1. 4H-silicon carbide [P6₃mc], Si-on-C antisite paired with H at an interstitial site, 4H polytype, charge 0, spin 1/2, on the hexagonal site of C, about Cs symmetry, nucleus: Si with 3 C at 1.87 Å and 1 Si at 2.15 Å, 2.5 Å from the atom with the most spin, mean of 2 alike: DD-PBE0 on HSE06 geometries (remark: this charge is never the stable one) net spin on the atom (in its Voronoi cell) 0.015 electrons
2. the reaction SiBr2I* → SiBrI* + Br* on Si-terminated TaSi2(10-12): rev-vdW-DF2 Br-Si distance in the transition state (breaking bond) 3.02 Å, magnitude of the transition state's imaginary frequency (rigid slab) 66 cm-1, net Bader charge on the adsorbate in the transition state -0.71 e, zero-point correction to the forward barrier -0.01 eV